First-principles data

Crystal, Space group, Functional, Result
Sr2MgAl, Fm-3m, r²SCAN, imaginary part of the dielectric constant due to interband transitions at 3 eV 5.0; imaginary part of the dielectric constant due to interband transitions at 5 eV 1.9
rhombohedral La2PtSe, "R-3m, No. 166", r2SCAN+rVV10, Fermi-level DOS projected onto La 5d orbitals (per eV per La atom) 0.61; Fermi-level DOS projected onto La 4f orbitals (per eV per La atom) 0.068; Fermi-level DOS projected onto Pt 5d orbitals (per eV per Pt atom) 0.050; Fermi-level DOS projected onto Se 4p orbitals (per eV per Se atom) 0.061
triclinic KSbSe2, "P-1, No. 2", r2SCAN+rVV10, potassium 3p occupation number per atom 6.0; normalized first moment of the occupied K 3p projected density of states about the VBM -13.20 eV; antimony 5s occupation number per atom 1.8; normalized first moment of the occupied Sb 5s projected density of states about the VBM -8.27 eV; antimony 5p occupation number per atom 2.6; selenium 4p occupation number per atom 4.7
orthorhombic Tl2PtF5, "Immm, No. 71", r2SCAN shifted to the HSE06 gap, index of refraction for a-polarized light (589 nm) 3.79; real part of the refractive index for E ∥ b at 589 nm 1.83; nc(589 nm) 1.93